Q: What does mBJ give for W3MoO12 (Cm) (remark: doubtful)?
A: The electron effective mass m* is 0.54 m0.

Task: estimate the DFT-PBE result for monoclinic NbO5Ta (P2_1/m) (under uniaxial strain of +1.2% in the [010] direction) (remark: doubtful).
Answer: directionally averaged hole effective mass (harmonic mean) 2.287 m0

Task: estimate the r²SCAN+D3(BJ)-ATM result for rhombohedral MoSeTe (R3m).
Answer: electron effective mass m* 0.61 m0

Task: estimate the DFT (LDA) result for rhombohedral C3Sc4 (R-3m).
Answer: stiffness matrix element C44 54.20 GPa, Voigt-Reuss-Hill Poisson ratio ν_VRH 0.355, longitudinal sound speed in the polycrystalline material 7.426 km s⁻¹, transverse wave speed c_T in a polycrystalline solid 3.523 km s⁻¹ and θ_D^el 476.1 K

Experimentally, Pb0.5Sr0.5TiO3 (alloy) has an optical gap of 3.55 eV (film).
Task: estimate the vdW-DF result for tetragonal O6PbSrTi2 (P4/mmm) (+1% equibiaxial strain in (001)).
Answer: calculated E_gap 1.89 eV

Q: What does DFT-PBEsol give for Ag3CuNi2Sn2 (Pm) (-1% biaxial strain in the (001) plane)?
A: The a-axis lattice constant is 6.599 Å, the b is 4.214 Å, the cell parameter along the c axis is 8.862 Å, the crystal density is 10.00 g/cc, the ⟨d_NN⟩ is 2.620 Å and the shortest center-to-vertex distance in the Ni coordination polyhedron is 2.502 Å.

Task: estimate the DFT-PBEsol result for tetragonal Ni2Si2Y (I4/mmm).
Answer: density of states within about 0.2 eV of the Fermi energy 0.606 states/eV per atom, direction-averaged ω_p 5.037 eV, free-carrier plasma energy in the ab plane 4.516 eV, free-carrier plasma energy in the c direction 5.943 eV, orientation-averaged ρλ product 9.724 10⁻¹⁶ Ω m² and (ρλ)_ab 11.36 10⁻¹⁶ Ω m²

Task: estimate the MACE-MPA-0 (machine-learned potential) result for rhombohedral ordered In0.4Ga0.4Al0.2As (R3m) (R3m-type order, 21% pairs of dissimilar atoms).
Answer: atomic volume 26.0 Å^3/atom

Task: estimate the DFT (LDA) result for Os (P63/mmc) (+2.25% biaxial strain in the (0001) plane).
Answer: softest optical mode frequency at q = 0 (negative if unstable) 170.3 1/cm

Task: estimate the MACE-MPA-0 (machine-learned potential) result for tetragonal La2O6TiV (P4/mmm) (remark: without LO-TO splitting).
Answer: maximum zone-center phonon frequency (no LO-TO splitting) 672 1/cm

Q: What does DFT-PBEsol give for orthorhombic NbO6ScSr2 (Pmm2)?
A: The softest optical mode frequency at q = 0 (negative if unstable) is -106.8 1/cm.

Task: estimate the DFT-PBE result for tetragonal N2NbTi (P4/mmm) (shear strain of +3% between the [110] and [001] directions).
Answer: density of states within about 0.2 eV of the Fermi energy 0.466 states/eV per atom and average Fermi velocity 7.594 10⁵ m/s